DFT results

HfO₈V₂W (Cmmm, orthorhombic), spins alternating (010) planes; LDA; net spin moment: 0.00 μB/atom
RhSc₂Si₃V (Pnma, orthorhombic); PBE; formation energy: -0.78 eV atom⁻¹